Q: What does r2SCAN+rVV10 give for Cs2Zn3S4 (cesium zinc sulfide) (space group Ibam, no. 72)?
A: The electron density of states mass is 0.49 m_e, the effective density of conduction states at 300 K is 8.5e+18 per cm³, the distance to the next conduction band is 0.18 eV, the hole mass is 2.0 m_e, the hole density of states mass is 2.6 m_e and the effective density of valence states at 300 K is 1.1e+20 per cm³.

Task: estimate the r2SCAN+rVV10 result for K2CdBr2F2 (space group I4/mmm).
Answer: electron density of states mass 0.45 m_e, effective density of conduction states at 300 K 7.5e+18 per cm³, distance to the next conduction band 3.25 eV, hole mass 3.4 m_e, hole density of states mass 6.1 m_e and effective density of valence states at 300 K 3.8e+20 per cm³

Task: estimate the DFT-r2SCAN result for Ca3H5Cl (space group Cmcm, no. 63).
Answer: electron density of states mass 1.6 m_e, effective density of conduction states at 300 K 5.1e+19 per cm³, distance to the next conduction band 0.37 eV, hole mass 0.69 m_e, hole density of states mass 1.4 m_e and effective density of valence states at 300 K 4.3e+19 per cm³

Task: estimate the r2SCAN+rVV10 result for Rb2WS4 (rubidium tungsten sulfide) (space group Pnma, no. 62).
Answer: electron density of states mass 1.2 m_e, effective density of conduction states at 300 K 3.5e+19 per cm³, distance to the next conduction band 0.12 eV, hole mass 1.8 m_e, hole density of states mass 2.4 m_e and effective density of valence states at 300 K 9.3e+19 per cm³

Q: What does DFT-r2SCAN give for CeBi2NpO8 (cerium bismuth neptunium oxide) (space group P-1, no. 2)?
A: The electron density of states mass is 5.3 m_e, the effective density of conduction states at 300 K is 3.1e+20 per cm³, the distance to the next conduction band of its spin is 0.12 eV, the distance to the conduction bottom of the other spin is 0.25 eV, the hole mass is 2.6 m_e and the hole density of states mass is 3.0 m_e.

Task: estimate the DFT-r2SCAN result for ErCuTe2O6Br (space group P21/c, no. 14).
Answer: electron density of states mass 18 m_e, effective density of conduction states at 300 K 2e+21 per cm³, distance to the next conduction band of its spin 0.00 eV, hole mass 7.0 m_e, hole density of states mass 9.1 m_e and effective density of valence states at 300 K 6.9e+20 per cm³

Task: estimate the DFT-r2SCAN result for Na3ScCr2S6 (sodium scandium chromium sulfide) (space group C2/m, no. 12).
Answer: electron density of states mass 13 m_e, effective density of conduction states at 300 K 1.2e+21 per cm³, distance to the next conduction band of its spin 0.01 eV, hole mass 6.9 m_e, hole density of states mass 10 m_e and effective density of valence states at 300 K 7.9e+20 per cm³

Task: estimate the r2SCAN+rVV10 result for In3SCl7 (space group P3m1, no. 156).
Answer: electron density of states mass 0.42 m_e, effective density of conduction states at 300 K 6.8e+18 per cm³, distance to the next conduction band 0.36 eV, hole mass 6.7 m_e, hole density of states mass 11 m_e and effective density of valence states at 300 K 8.6e+20 per cm³